Computed values

isolated slab with 6 metal-atom layers built from bulk ferroelectric Pca21 ZrO<sub>2</sub> in the (001) orientation, polar axis along c, uptake of 1 HF per face per 27 Å² cell, face polarity as cut / r²SCAN on r²SCAN+rVV10 geometries (remark: not checked against measurements; the film left that phase as it relaxed, and what it became depends on the search) / excess energy per surface area (mean of both faces, relative to the crystal and free HF at 0 K) 0.022 J/m² / energy relative to the bulk monoclinic (P21/c) phase and free HF at 0 K 56.1 meV per cation
a free-standing (112) film of 8 cation layers cut from tetragonal (P42/nmc) HfO2, indexed on a 3.6 × 3.6 × 5.2 Å cell, at +3% biaxial strain, bare / LDA on r²SCAN+rVV10 geometries (remark: not checked against measurements; the film left that phase as it relaxed, and what it became depends on the search) / excess energy per surface area (mean of both faces, relative to the equally strained crystal) 1.773 J/m² / energy relative to the bulk monoclinic (P21/c) phase without strain 720.9 meV per cation / magnitude of the difference between its faces' vacuum levels 0.00 eV
freestanding (0001)-oriented film of wurtzite GaN (P63mc, 6 cation layers thick), bare surfaces / PBEsol on r²SCAN+rVV10 geometries (remark: not checked against measurements; unsure, as the film's gap is nearly or fully closed in r2SCAN+rVV10; includes the effect of the field from its faces' net charge) / excess energy per surface area (mean of both faces, relative to the crystal) 3.084 J/m² / energy relative to the bulk wurtzite (P63mc) phase 563.6 meV per cation
vacuum-separated Hf<sub>0.5</sub>Zr<sub>0.5</sub>O<sub>2</sub> (001) slab containing 4 cation layers and constructed from the monoclinic structure (space group P21/c), alternating Hf/Zr planes, optimized in-plane lattice constants, areas from the as-cut cell, no adsorbates / r²SCAN+rVV10 (remark: not checked against measurements; the film left that phase as it relaxed, and what it became depends on the search) / excess energy per surface area (mean of both faces, relative to the crystal) 1.307 J/m² / energy relative to the bulk monoclinic (P21/c) phase 543.0 meV per cation / magnitude of the difference between its faces' vacuum levels 0.00 eV